RPBE gives an ordered alloy with As on 1 of 16 Si sites in Si (space group Fd-3m) (neutral Si15As cell of symmetry F-43m, in tension along [111], other stresses relaxed) (remark: not checked against measurements; earlier instabilities weren't tested) an ideal strength in tension (first peak of the true stress vs. strain curve) of 14.9 GPa, an engineering strain at the peak of the tensile stress–strain curve of 17.5 % and a Δσ_ideal/σ_ideal(pure host) of -18.7 %.